1. free-standing (011) slab of polar orthorhombic (Pca21) Hf0.5Zr0.5O2 with 8 cation layers, polar axis c, Hf and Zr in alternate planes, with 1 × (O replaced by NH) on each face per 37 Å² cell: r2SCAN+rVV10 (remark: not checked against measurements; it may have no barrier to the lower form; sensitive to the arrangement of H; only metastable; the k-mesh can miss a band edge) electron affinity (from the bulk band edge, polarization's positive face) 1.02 eV, electron affinity (from the bulk band edge, polarization's negative face) 2.14 eV
2. free-standing TiO2(110) thin film (rutile, P42/mnm, 6 cation layers), 2×1 cell, bare, doped with 1 Ge for Ti per 38 Å² cell, dopants in the second cation layer: one-shot HSE06 on r2SCAN+rVV10 orbitals and geometries (remark: not checked against measurements; one-shot gaps come out too wide in this compound; the k-mesh can miss a band edge) electron affinity (face near the dopants) 4.59 eV, electron affinity (far face) 4.62 eV, calculated band gap (counting any surface states) 3.7 eV
3. Pbcn GeO2 (001) slab model (α-PbO2 prototype, 10 cation layers, no substrate), indexed on a 4.3 × 5.3 × 4.8 Å cell, bare: one-shot HSE06 on r2SCAN+rVV10 orbitals and geometries (remark: not checked against measurements; the k-mesh can miss a band edge) electron affinity (from the bulk band edge, mean of both faces) 5.99 eV